DFT results

crystal	symmetry	case	method	remark	surface energy [J/m2]
monoclinic wolframite-type CuWO4	P2/c	(010) surface, 5.5 Å film	MACE-MPA-0 (machine-learned potential)	not the ground state	0.23
orthorhombic In2O8SnTe	No. 65	(0 1 0) surface plane, slab thickness = 10.5 Å	HISS+SOC	doubtful: it includes the strain energy of another functional's geometry	0.66
rhombohedral In4PSb3	No. 160	(11-20) surface plane, slab thickness = 4.5 Å	r2SCAN+D3(BJ)	doubtful: it includes the strain energy of another functional's geometry	0.47
rhombohedral CsO2Tl	No. 166	(11-20) surface plane, slab thickness = 5.3 Å	WC	-	0.44
tetragonal BaO8SrW2	No. 119	(1 0 0) surface plane, slab thickness = 11.8 Å	DFT-PBEsol	-	0.28
CdZn4S2Te3	R3m	(11-20) surface, 6.2 Å film	DFT-HSE06	-	0.29
orthorhombic CuV9	No. 65	(0 1 0) surface plane, slab thickness = 7.9 Å	DFT-r2SCAN	-	2.51
Pd7Ni5	C2/m	(100) surface, 5.4 Å film	SOGGA	doubtful: it includes the strain energy of another functional's geometry	2.06
Ta2VC2	R-3m	(11-20) surface, 6.1 Å film	DFT-r2SCAN	-	3.59
orthorhombic InPSr	No. 62	(1 0 0) surface plane, slab thickness = 14.8 Å	PET-MAD-S 1.6 (machine-learned potential)	-	0.92
triclinic CsF7HI	No. 2	(0 1 0) surface plane, slab thickness = 15.5 Å	DFT-r2SCAN	-	0.17
monoclinic As2BaP	No. 12	(0 0 1) surface plane, slab thickness = 9.0 Å	r2SCAN+SOC	doubtful: it includes the strain energy of another functional's geometry	0.55
monoclinic silver nickelate (AgNiO2)	No. 15	(0 0 1) surface plane, slab thickness = 7.4 Å	DFT-PBEsol	-	0.63
Co4AgSe8	F-43m	(001) surface, 10.0 Å film	PET-OMat-S (machine-learned potential)	-	0.29
monoclinic Hf2Se3	No. 11	(0 1 0) surface plane, slab thickness = 7.3 Å	DFT-HSE06	doubtful: it includes the strain energy of another functional's geometry	0.74
monoclinic Ag2Pd5	No. 15	(0 0 1) surface plane, slab thickness = 10.7 Å	EAM (force field)	-	1.61
orthorhombic IrPdTe3	No. 36	(1 1 0) surface plane, slab thickness = 8.0 Å	DFT-PBEsol	-	0.79
orthorhombic PdV	No. 62	(1 0 0) surface plane, slab thickness = 4.6 Å	vdW-DF3-opt2	-	1.94
Ni3Sn2Sb	Cmcm	(110) surface, 17.7 Å film	DFT-HSE06	doubtful: it includes the strain energy of another functional's geometry	1.30
L21 Co2SiTi	-	(1 1 0) surface plane, slab thickness = 8.0 Å	DFT-r2SCAN	-	2.43
monoclinic Ca2Cu9Sc	No. 12	(1 0 0) surface plane, slab thickness = 4.1 Å	vdW-DF2	doubtful: it includes the strain energy of another functional's geometry	0.66
monoclinic BrCl4Na5	No. 12	(0 1 0) surface plane, slab thickness = 6.0 Å	PBEsol+D3(BJ)	doubtful: it includes the strain energy of another functional's geometry	0.52
monoclinic C3SiTa2W2	No. 12	(0 1 0) surface plane, slab thickness = 7.7 Å	TM	doubtful: it includes the strain energy of another functional's geometry	2.72
NiAs-type cobalt monoantimonide	No. 194	(11-20) surface plane, slab thickness = 5.7 Å	DFT-r2SCAN	doubtful	1.33
Mg2CdZnSe4	Cm	(010) surface, 4.2 Å film	HISS	doubtful: it includes the strain energy of another functional's geometry	0.35
rhombohedral CuPd	No. 166	(11-20) surface plane, slab thickness = 9.4 Å	DFT-r2SCAN	-	1.75
orthorhombic Cd2SeTe2Zn	No. 36	(0 1 0) surface plane, slab thickness = 3.8 Å	WC	doubtful: it includes the strain energy of another functional's geometry	0.29
tetragonal Hg5SeTe4	No. 82	(1 0 0) surface plane, slab thickness = 10.2 Å	DFT-PBEsol	-	0.27
MgZn2S2Te	Imm2	(100) surface, 4.0 Å film	DFT-HSE06	-	0.27
trigonal AlGaNP	No. 156	(11-20) surface plane, slab thickness = 7.0 Å	DFT-r2SCAN	doubtful: it includes the strain energy of another functional's geometry	0.51
rhombohedral Ni2Ru5	No. 166	(11-20) surface plane, slab thickness = 5.3 Å	DFT-HSE06	doubtful: it includes the strain energy of another functional's geometry	2.76
Mn2ZnC	R3m	(11-20) surface, 5.6 Å film	DFT-r2SCAN	doubtful	1.87